DFT results

When Mn₇GeN₂ in No. 225 is calculated with r2SCAN+rVV10, the magnetization M is 0.34 μB per atom.

We ran r2SCAN on the (0001) surface of La₅CuPb₃ in No. 193 and found that its surface energy γ is 0.77 J m-2.